## C17H15AsO4 (space group P1)
DFT (LDA) results
theoretical Eg^dir: 2.866 eV